First-principles data

We ran DFT-PBEsol on a Sb-for-S substitution (Sb_S) in wurtzite cadmium(II) sulfide (P6₃mc, No. 186) (1 of 18 replaced) and found that its largest spin moment on one atom is 0.207 μB.
When a neutral missing Si atom (v_Si) in SiGe₂N₄ (P2₁/m, No. 11) (cell size N_atoms = 28) is calculated with DFT-PBEsol, the largest spin moment on one atom is 0.644 μB.